Calculated properties

Task: estimate the HSE06 on r²SCAN geometries result for an O atom (bonded to 2 In, 1 Ga and 1 Zn; 3.33 Å from the defect) at interstitial H (charge -1; as a hydroxyl; nearest metals Zn at 2.3 Å, Ga at 2.4 Å, Zn at 2.6 Å, Ga at 2.7 Å and Zn at 2.7 Å) in amorphous form of InGaZnO$_{4}$ (remark: such values missed their lab check; a learned potential made the glass; the structure isn't a minimum in HSE06; it may ionize in a larger cell; metals trap two of the electrons, and in HSE06 such forms are almost never as stable as charge +1; includes a lasting rearrangement of the glass; the sign means little, as η is near 1).
Answer: ¹⁷O quadrupole coupling constant (C_Q) -2.70 MHz